{"formula": "tetragonal MnZn3Se4", "sg": "P-42m, tetragonal", "xc": "PBEsol+DMFT", "maximum PM-phase persistent d-shell moment [μ_B]": 4.804, "largest equal-time local magnetic moment of any d shell [μ_B]": 4.824}
{"formula": "trigonal Ni9In2Sb", "sg": "P-3m1, trigonal", "xc": "PBEsol+DMFT", "maximum PM-phase persistent d-shell moment [μ_B]": 0.142, "largest equal-time local magnetic moment of any d shell [μ_B]": 0.993, "quasiparticle mass enhancement": 1.697}